Calculated properties

We ran HSE06 on MnAu5 (P-62m) (+4.5% shear strain between [0001] and [1-100]) and found that its calculated band-gap energy is 0.00 eV. We ran evGW0@r2SCAN on KLiO (Cmce) (sheared by +2.25% between the [100] and [010] axes) and found that its calculated band-gap energy is 5.06 eV.